First-principles data

MS-PBEl gives rhombohedral In3Ga2Al2P7 (No. 160) a computed band gap of 1.43 eV. GW (G0W0 from PBEsol) predicts that Cs2HgTe2 (I4/mmm) has a computed band gap of 3.14 eV. DFT-HSE06 predicts that orthorhombic In3P2As (No. 31) has a computed band gap of 0.98 eV. DFT-HSE06 predicts that orthorhombic Ag3NbSe2Te2 (No. 35) has a computed band gap of 1.75 eV. DFT (LDA) predicts that Hf5Pt3 (P-4m2) (+3% uniaxial strain along [001]) has a computed band gap of 0.00 eV. DFT-HSE06 predicts that hexagonal VCoGe (No. 194) (biaxially strained by -1.6% in the (0001) plane) has a computed band gap of 0.00 eV. DFT-PBEsol gives NaMgBiO4 (I-4) (at 20 GPa) a computed band gap of 0.20 eV. r2SCAN+D3(BJ)-ATM predicts that tetragonal Rb2SeCl4IBr (No. 107) (biaxially strained by -1.2% in the (110) plane) has a computed band gap of 1.91 eV. DFT-PBEsol gives tetragonal Ir3CuAl4 (No. 123) a computed band gap of 0.00 eV. DFT (LDA) predicts that orthorhombic TiPtNiZn (No. 22) has a computed band gap of 0.00 eV. rMGGAC gives PbHgBe2Te4 (P3m1) a computed band gap of 0.00 eV. TASK predicts that δ-AuSn (P63/mmc) (+2.4% biaxial strain in the (0001) plane, other dimensions held) has a computed band gap of 0.00 eV. When unstrained AuSn (B8_1, P63/mmc) is measured, the band gap is 0 eV (a metal, no gap).